Computed values

formula & space group & functional & result \\
\hline
BiZnNi & F-43m, No. 216 & r2SCAN & enthalpy of formation 0.0 eV/atom \\
FeYSi$_{2}$ (010) surface & Cmcm, No. 63 & r2SCAN & E$_{surf}$ 1.5 J/m2 \\